DFT results

Formula, Method, Remark, Result
the gas-phase reaction [NbCl5]2 → 2 NbCl5, PBE0-D3(BJ), not checked against measurements, dissociation enthalpy at 298 K 50.8 kJ/mol; reaction entropy at 298 K and 1 bar 183 J/(mol K)
gas-phase reaction [Ti(OMe)4]2 → 2 Ti(OMe)4, r2SCAN-D4//PBE0-D3(BJ), not checked against measurements, dissociation enthalpy at 298 K 100.5 kJ/mol
gas-phase reaction [Bi(OiPr)3]2 → 2 Bi(OiPr)3, ωB97M-V//PBE0-D3(BJ), not checked against measurements, dissociation enthalpy at 298 K 87.4 kJ/mol; Gibbs energy of reaction at 298 K and 1 bar 26 kJ/mol; Gibbs energy of reaction at 500 K and 1 bar -17 kJ/mol; Gibbs energy of reaction at 700 K and 1 bar -60 kJ/mol
gas-phase reaction [BEtCl2]2 → 2 BEtCl2, ωB97M(2)//PBE0-D3(BJ), not checked against measurements; the dimer is a loose pair, dissociation enthalpy at 298 K 14.6 kJ/mol
gas-phase reaction [B(NCO)3]2 → 2 B(NCO)3, ωB97M-V//PBE0-D3(BJ), not checked against measurements; the dimer is a loose pair, dissociation enthalpy at 298 K 16.8 kJ/mol; Gibbs energy of reaction at 298 K and 1 bar -31 kJ/mol; Gibbs energy of reaction at 500 K and 1 bar -68 kJ/mol; Gibbs energy of reaction at 700 K and 1 bar -104 kJ/mol
gas-phase reaction [CuEt]2 → 2 CuEt, ωB97M-V//PBE0-D3(BJ) in PySCF, "not checked against measurements; unsure, as CCSD(T) disagrees; the dimer is a loose pair", dissociation enthalpy at 298 K 112.6 kJ/mol
gas-phase reaction [B(SiH3)3]2 → 2 B(SiH3)3, PBE0-D3(BJ), not checked against measurements, dissociation enthalpy at 298 K 255.4 kJ/mol; reaction entropy at 298 K and 1 bar 240 J/(mol K)
gas-phase reaction [Al(OH)3]2 → 2 Al(OH)3, ωB97M-V//PBE0-D3(BJ), not checked against measurements, dissociation enthalpy at 298 K 239.9 kJ/mol; Gibbs energy of reaction at 298 K and 1 bar 191 kJ/mol; Gibbs energy of reaction at 500 K and 1 bar 157 kJ/mol; Gibbs energy of reaction at 700 K and 1 bar 123 kJ/mol